DFT results

crystal	symmetry	theory	mean atomic volume [Å³ per atom]
Ta3TiC4	I4/mmm	r²SCAN	11
BiGdTe3	R3m	r²SCAN+rVV10	35